With r2SCAN meta-GGA, we obtain for interstitial F in ZrO2 in Pca21 a net atomic charge of F from Bader analysis, defect charge state -1 of -0.79 e.